1. TiV4Si3 (I4/mcm), +1.2% biaxial strain in the (001) plane: LDA total energy per atom referenced to zero strain 4.925 meV atom⁻¹, average in-plane stress (tensile positive) 5.248 GPa
2. WMoS2Te2 (P-6m2), +4.5% biaxial strain in the (0001) plane, other dimensions held: PET-OMat-S+D3(BJ) (machine-learned potential) total energy per atom referenced to zero strain 52.74 meV atom⁻¹, average in-plane stress (tensile positive) 8.296 GPa
3. TiGe<sub>2</sub>O<sub>6</sub> (C2, no. 5), +0.75% biaxial strain in the (001) plane: PBEsol total energy per atom referenced to zero strain 0.089 meV atom⁻¹, average in-plane stress (tensile positive) 0.320 GPa
4. low quartz (silica), +1% biaxial strain in the (0001) plane: non-SCC DFTB (tight binding) total energy per atom referenced to zero strain 0.557 meV atom⁻¹, average in-plane stress (tensile positive) 0.721 GPa
5. LaRu4P12 (Im-3), -0.8% biaxial strain in the (111) plane: PET-OMAD-S (machine-learned potential) total energy per atom referenced to zero strain 2.003 meV atom⁻¹, average in-plane stress (tensile positive) -2.688 GPa
6. ordered Al<sub>0.25</sub>In<sub>0.25</sub>Ga<sub>0.5</sub>Sb (P-4m2, no. 115), -1.5% biaxial strain in the (100) plane, other dimensions held: AM05 total energy per atom referenced to zero strain 5.323 meV atom⁻¹, average in-plane stress (tensile positive) -1.924 GPa
7. ordered Cd<sub>0.5</sub>Hg<sub>0.5</sub>Te (R3m, no. 160), -1.5% uniaxial strain along [1-100]: LDA total energy per atom referenced to zero strain 0.954 meV atom⁻¹, uniaxial stress (tension positive) -0.607 GPa
8. ordered Sb<sub>2</sub>S<sub>1.5</sub>Se<sub>1.5</sub>, freestanding sheet, -1% biaxial strain in its plane: PBEsol total energy per atom referenced to zero strain 1.145 meV atom⁻¹, avg. in-plane σ<sub>2D</sub> (tension > 0) -0.501 N/m
9. Ba2BiSbO6 (Fm-3m), -1% uniaxial strain along [111]: SevenNet-0 (machine-learned potential) total energy per atom referenced to zero strain 0.629 meV atom⁻¹, uniaxial stress (tension positive) -1.243 GPa
10. ordered In<sub>0.75</sub>Ga<sub>0.25</sub>Te<sub>0.5</sub>Se<sub>0.5</sub> (P3m1, no. 156), +0.5% uniaxial strain along [1-100]: SevenNet-0+D3(BJ) (machine-learned potential) total energy per atom referenced to zero strain 0.091 meV atom⁻¹, uniaxial stress (tension positive) 0.189 GPa
11. WS2, sheet, +3% biaxial strain in its plane: revPBE total energy per atom referenced to zero strain 26.51 meV atom⁻¹, avg. in-plane σ<sub>2D</sub> (tension > 0) 4.600 N/m
12. FeNi (Cm, no. 8), -1% biaxial strain in the (001) plane: PET-OMat-S (machine-learned potential) total energy per atom referenced to zero strain 1.660 meV atom⁻¹, average in-plane stress (tensile positive) -2.409 GPa
13. AlGa<sub>2</sub>N<sub>3</sub> (Cmc2<sub>1</sub>, no. 36), -1.6% biaxial strain in the (001) plane: MACE-MPA-0 (machine-learned potential) total energy per atom referenced to zero strain 7.542 meV atom⁻¹, average in-plane stress (tensile positive) -6.889 GPa
14. glaserite-type K<sub>1.5</sub>Na<sub>0.5</sub>SeO<sub>4</sub>, +3% uniaxial strain along [1-100]: PBEsol total energy per atom referenced to zero strain 1.928 meV atom⁻¹, uniaxial stress (tension positive) 1.263 GPa
15. ordered Ga<sub>0.75</sub>Al<sub>0.25</sub>P (Amm2, no. 38), +1.5% biaxial strain in the (001) plane, other dimensions held: GFN1-xTB (tight binding) total energy per atom referenced to zero strain 4.701 meV atom⁻¹, average in-plane stress (tensile positive) 2.195 GPa
16. SnGe3O8 (Cmmm), -4.5% uniaxial strain along [001], other dimensions held: PET-MAD-S 1.6 (machine-learned potential) total energy per atom referenced to zero strain 36.81 meV atom⁻¹, uniaxial stress (tension positive) -27.71 GPa
17. Se<sub>2</sub>S (C2, no. 5), -1% biaxial strain in the (001) plane: PET-OMAD-S+D3(BJ) (machine-learned potential) (remark: doubtful: it relaxed to a cell whose proportions differ from the given one's by over 8%) total energy per atom referenced to zero strain 0.416 meV atom⁻¹, average in-plane stress (tensile positive) -0.333 GPa
18. ordered Ge<sub>0.5</sub>Si<sub>0.5</sub>O<sub>2</sub> (Cmmm, no. 65), -2.4% uniaxial strain along [001]: PBEsol total energy per atom referenced to zero strain 8.400 meV atom⁻¹, uniaxial stress (tension positive) -12.98 GPa
19. AlGa<sub>2</sub>PAs<sub>2</sub> (Imm2, no. 44), +1% biaxial strain in the (001) plane, other dimensions held: PET-OMat-S (machine-learned potential) total energy per atom referenced to zero strain 2.138 meV atom⁻¹, average in-plane stress (tensile positive) 1.473 GPa
20. CdSbS<sub>2</sub>Br (C2/m, no. 12), -1.5% uniaxial strain along [100]: PBEsol total energy per atom referenced to zero strain 0.747 meV atom⁻¹, uniaxial stress (tension positive) -0.654 GPa
21. SrAuAs (P63/mmc), +1.5% biaxial strain in the (10-10) plane: r2SCAN total energy per atom referenced to zero strain 3.924 meV atom⁻¹, average in-plane stress (tensile positive) 1.651 GPa
22. WNbO<sub>4</sub> (Cmmm, no. 65), -1.5% uniaxial strain along [100]: PET-OMAD-S (machine-learned potential) total energy per atom referenced to zero strain 4.381 meV atom⁻¹, uniaxial stress (tension positive) -8.141 GPa
23. GeSi2O6 (C222), -1% biaxial strain in the (001) plane: rigid-ion Morse (force field) total energy per atom referenced to zero strain 1.223 meV atom⁻¹, average in-plane stress (tensile positive) -1.323 GPa
24. PdCo (R-3m), -2.25% biaxial strain in the (0001) plane, other dimensions held: MEAM (force field) (remark: not the ground state) total energy per atom referenced to zero strain 24.23 meV atom⁻¹, average in-plane stress (tensile positive) -14.02 GPa
25. Sn<sub>3</sub>CdPb<sub>2</sub>Te<sub>6</sub> (P4/mmm, no. 123), +1% uniaxial strain along [110], other dimensions held: PBEsol total energy per atom referenced to zero strain 0.793 meV atom⁻¹, uniaxial stress (tension positive) 1.123 GPa
26. Al<sub>2</sub>CTe (R3m, no. 160), -1% uniaxial strain along [1-100]: PBEsol total energy per atom referenced to zero strain 0.562 meV atom⁻¹, uniaxial stress (tension positive) -1.131 GPa
27. ordered ZnSn<sub>0.5</sub>Ge<sub>0.5</sub>O<sub>3</sub> (R3, no. 146), +1.5% biaxial strain in the (0001) plane: r2SCAN (remark: doubtful: it includes the strain energy of another functional's geometry) total energy per atom referenced to zero strain 17.19 meV atom⁻¹
28. GaN (gallium nitride), +3% biaxial strain in the (0001) plane: Tersoff (force field) total energy per atom referenced to zero strain 25.77 meV atom⁻¹, average in-plane stress (tensile positive) 11.66 GPa
29. K<sub>2</sub>SeBr<sub>6</sub> (potassium hexabromoselenate) (Fm-3m, no. 225), +2% uniaxial strain along [110]: MACE-MPA-0+D3(BJ) (machine-learned potential) total energy per atom referenced to zero strain 0.688 meV atom⁻¹, uniaxial stress (tension positive) 0.330 GPa
30. Mg<sub>2</sub>CaAs<sub>2</sub> (P-3m1, no. 164), -0.8% biaxial strain in the (0001) plane: PBEsol total energy per atom referenced to zero strain 1.218 meV atom⁻¹, average in-plane stress (tensile positive) -1.044 GPa
31. ordered Cd<sub>0.25</sub>Zn<sub>0.75</sub>Se (P-43m, no. 215), +0.8% biaxial strain in the (001) plane: Stillinger-Weber (force field) total energy per atom referenced to zero strain 0.945 meV atom⁻¹, average in-plane stress (tensile positive) 0.788 GPa
32. ordered Ga<sub>0.875</sub>Al<sub>0.125</sub>P<sub>0.75</sub>Sb<sub>0.25</sub> (Pm, no. 6), -3% biaxial strain in the (001) plane: MACE-MPA-0 (machine-learned potential) total energy per atom referenced to zero strain 15.53 meV atom⁻¹, average in-plane stress (tensile positive) -3.643 GPa